Simulation summary

PBEsol run on V2Ni12Si7 (P-3, trigonal), lattice parameters set to Hf2Ni12Si7 values finished: magnetic moment per atom = 0.2 μ_B/atom
PBEsol run on PdNi7 (P-6m2, hexagonal) finished: unit cell dimension a = 4.990 Å, c-axis length = 4.086 Å, crystal density = 9.749 g/cm3, average nearest-neighbor distance = 2.466 Å
rSCAN run on V6Zn2N (P4/mmm, tetragonal), lattice parameters set to Ni6Zn2N values finished: DOS near E_F (about ±0.2 eV) = 0.704 states/eV per atom
SevenNet-0 (machine-learned potential) run on PbZnTe2 (R-3m, rhombohedral) finished: single-crystal elastic constant C11 = 50.07 GPa, single-crystal elastic constant C12 = 50.77 GPa, single-crystal elastic constant C13 = 33.27 GPa, single-crystal elastic constant C33 = 62.98 GPa, single-crystal elastic constant C44 = 12.57 GPa
PBEsol run on beta-Li3TaO4 (C2/c, monoclinic), -1% strain applied along the [100] axis finished: E(ε) − E(0) = 0.345 meV per atom, longitudinal stress in uniaxial tension (+) or compression (−) = -0.961 GPa
HISS run on beta-UCdO4, +1.6% strain applied along the [001] axis finished: calculated lowest direct bandgap = 4.747 eV
r2SCAN+rVV10 run on ludlockite PbFe4As10O22, under biaxial strain of +0.5% in the (001) plane (remark: not the ground state; without LO-TO splitting) finished: ω_max(Γ) = 804 cm^-1
N12 run on BaSb2O6 (C2/c, monoclinic) finished: electron effective mass m* = 0.46 m₀
LAK run on La2GaAl2Sb (P-6m2, hexagonal) (remark: doubtful: it includes the strain energy of another functional's geometry) finished: ΔH_f = -0.7 eV atom⁻¹
HSE06 run on trigonal FeGa2S4, FM ordering finished: largest on-site spin moment = 3.553 μB
rVV10 run on MnCl2 (Cmc2_1, orthorhombic) finished: average volume per atom = 23 Å³ per atom
PBEsol run on TiRh2Al (P4/mmm, tetragonal) finished: ΔH_f = -0.9 eV atom⁻¹
PBEsol run on Nb8Ni3Pd (C2/m, monoclinic) finished: minimum optical phonon frequency ω_min at the Γ point (imaginary modes negative) = 92.29 cm^-1
HSE06 run on Ag3Cu5 (Cm), on the lattice of Ag3Al5 finished: calculated band gap = 0.0 eV
LDA run on NiPd2Co (I4/mmm) finished: average volume per atom = 12 Å³ per atom
PET-OMat-S (machine-learned potential) run on Y2BiS (Fd-3m) finished: minimum optical phonon frequency ω_min at the Γ point (imaginary modes negative) = 38.14 cm^-1
PBEsol run on In4GaB2P7 (Imm2, orthorhombic), lattice parameters set to In4GaB2As7 values (remark: doubtful: the gap is so narrow that the bands may be inverted) finished: reciprocal of the direction-averaged inverse hole effective mass = 0.081 m₀
PBEsol run on SnSi5C2 (Pmm2) finished: reflectivity R(λ = 589 nm) = 65.36 %, n(589 nm) = 3.422, extinction coefficient at 589 nm = 4.468, n(193 nm) = 0.793, extinction coefficient at 193 nm = 2.631
evGW0@r2SCAN run on MgIn2Se2Te2 (C2) finished: calculated band gap = 2.3 eV
SevenNet-0 (machine-learned potential) run on CrFe2ZnN (P4/mmm) finished: minimum optical phonon frequency ω_min at the Γ point (imaginary modes negative) = -108.3 cm^-1
PBEsol run on Ca2LaPt2PdGa3 (Amm2, orthorhombic) finished: DOS near E_F (about ±0.2 eV) = 0.512 states/eV per atom
SevenNet-0 (machine-learned potential) run on Si5Ge3Sn2 (Cm), -0.75% uniaxial strain along [001] finished: E(ε) − E(0) = 0.273 meV per atom, longitudinal stress in uniaxial tension (+) or compression (−) = -0.479 GPa
CAM-B3LYP run on Te2O2SeS (Pm, monoclinic), under biaxial strain of +2% in the (001) plane finished: calculated lowest direct bandgap = 4.870 eV, median optical excitation energy = 7.740 eV
PBEsol run on La4Y3AlO12 (P-1, triclinic), under biaxial strain of +1.2% in the (100) plane finished: E(ε) − E(0) = 2.603 meV per atom, average in-plane stress (tensile positive) = 2.585 GPa